First-principles data

scalar-relativistic r2SCAN predicts that a free pair of neutral barium and thallium atoms (most stable electronic state found within the spin-unrestricted approach) has a number of unpaired electrons (n_α − n_β) at r = 0.9 Å of 3, a number of unpaired electrons (n_α − n_β) at r = 1.1 Å of 1, a number of unpaired electrons (n_α − n_β) at r = 1.2 Å of 1, a number of unpaired electrons (n_α − n_β) at r = 1.3 Å of 1, a number of unpaired electrons (n_α − n_β) at r = 1.4 Å of 1 and a number of unpaired electrons (n_α − n_β) at r = 1.5 Å of 1.
scalar-relativistic CCSD(T) gives a free pair of neutral manganese and tungsten atoms (most stable electronic state found within the spin-unrestricted approach) (remark: unlike r2SCAN's) a number of unpaired electrons (n_α − n_β) at r = 0.7 Å of 1.
scalar-relativistic Hartree-Fock predicts that a free pair of neutral neon and lead atoms (most stable electronic state found within the spin-unrestricted approach) (remark: unlike r2SCAN's) has a number of unpaired electrons (n_α − n_β) at r = 0.25 Å of 4.
scalar-relativistic ωB97M-V predicts that a free pair of neutral tantalum and bismuth atoms (most stable electronic state found within the spin-unrestricted approach) (remark: unlike r2SCAN's) has a number of unpaired electrons (n_α − n_β) at r = 2.2 Å of 0.00.
scalar-relativistic r2SCAN gives an isolated pair of neutral Ag and La atoms (lowest electronic state found, spin-unrestricted) a number of unpaired electrons (n_α − n_β) at r = 1.5 Å of 2, a number of unpaired electrons (n_α − n_β) at r = 1.6 Å of 2, a number of unpaired electrons (n_α − n_β) at r = 1.8 Å of 2, a number of unpaired electrons (n_α − n_β) at r = 2 Å of 2, a number of unpaired electrons (n_α − n_β) at r = 2.2 Å of 2 and a number of unpaired electrons (n_α − n_β) at r = 2.4 Å of 2.
scalar-relativistic CCSD(T) predicts that a free pair of neutral yttrium and iridium atoms (most stable electronic state found within the spin-unrestricted approach) (remark: unlike r2SCAN's) has a number of unpaired electrons (n_α − n_β) at r = 0.35 Å of 0.00.
scalar-relativistic r2SCAN predicts that a free pair of neutral magnesium and gallium atoms (most stable electronic state found within the spin-unrestricted approach) (remark: spin-contaminated, so the true ground state's may differ) has a number of unpaired electrons (n_α − n_β) at r = 0.7 Å of 1.
scalar-relativistic r2SCAN predicts that a free pair of neutral hydrogen and lithium atoms (most stable electronic state found within the spin-unrestricted approach) has a number of unpaired electrons (n_α − n_β) at r = 0.05 Å of 0.00, a number of unpaired electrons (n_α − n_β) at r = 0.07 Å of 0.00, a number of unpaired electrons (n_α − n_β) at r = 0.1 Å of 0.00, a number of unpaired electrons (n_α − n_β) at r = 0.5 Å of 0.00, a number of unpaired electrons (n_α − n_β) at r = 0.6 Å of 0.00 and a number of unpaired electrons (n_α − n_β) at r = 0.7 Å of 0.00.